Calculated properties

| crystal | space group | method | remark | total magnetic moment per atom [μB per atom] |
|---|---|---|---|---|
| CrF6Li | R-3, no. 148 | r²SCAN+U+rVV10 | the magnetic order is undecided | 0.12 |